First-principles data

DFT-r2SCAN predicts that CaNiAlSi2 (space group I-4m2) (in the CaPdAlSi2 lattice) has a lowest optical phonon at the zone centre (negative if imaginary) of 87.24 cm⁻¹.
DFT-r2SCAN predicts that BaZnGeSi2 (space group I-4m2) has a density of 5.161 g/cm³, a mean distance to the nearest neighbour of 2.700 Å, a lattice constant a of 4.747 Å, a lattice constant c of 9.468 Å and a mean distance from the Ge site to its 4 nearest neighbours of 2.636 Å.
In the lab, unstrained Fe (phase not stated) shows a band gap of 0 eV (a metal, no gap). DFT-r2SCAN gives A15 Fe (space group Pm-3n) (-1.2% biaxial strain in the (001) plane) a computed band gap of 0.00 eV.
HISS predicts that ordered Ga0.5In0.5AlO3 (space group P-3m1) has a computed smallest direct gap of 5.926 eV and a hole mass (harmonic mean over directions) of 1.417 m_e.
DFT-PBEsol gives YAlGa (space group P-6m2) (in the YAlSi lattice) a density of states within about 0.2 eV of the Fermi level of 0.512 states/eV per atom, a mean Fermi velocity of 5.374 10⁵ m/s, a Drude plasma energy (mean over directions) of 4.665 eV, a Drude plasma energy (in the basal plane) of 4.904 eV, a Drude plasma energy (along c) of 4.147 eV and a resistivity times mean free path, ρλ (mean over directions) of 13.78 10⁻¹⁶ Ω m².
DFT-HSE06 gives Sn5ZnS3Se3 (space group R3) a computed smallest direct gap of 1.294 eV.
DFT-r2SCAN gives In4Se3S (space group R3m) (remark: doubtful: it includes the strain energy of another functional's geometry) a formation energy of -0.69 eV per atom.
PET-MAD-S 1.6+D3(BJ) (machine-learned potential) gives ordered Ga2Si0.5Ge0.5Se (space group I-4) a volume of 23.1 Å³ per atom.